Simulation summary

Formula	System	Method	Remark	Result
monoclinic HfO2	Co_i center, charge 0, spin 1/2, about C1 symmetry, nucleus: O with 4 Hf at 2.10 to 2.29 Å, 2.89 Å from the atom with the most spin	HSE06 hybrid DFT	-	¹⁷O A-tensor eigenvalue of smallest magnitude 7.03 MHz; intermediate-magnitude principal value of the ¹⁷O hyperfine tensor 7.18 MHz; ¹⁷O A-tensor eigenvalue of largest magnitude 21.9 MHz; core-polarisation term of the isotropic ¹⁷O HFCC -4.11 MHz
F2 adsorbed on Ge(100)-(2×1), with one Cl on each dimer atom	coverage 0.78 per nm², intact	rev-vdW-DF2//r2SCAN+rVV10	not checked against measurements; at best metastable, as a reacted form is lower in r2SCAN+rVV10	Ead (negative values indicate attraction to the surface) -0.13 eV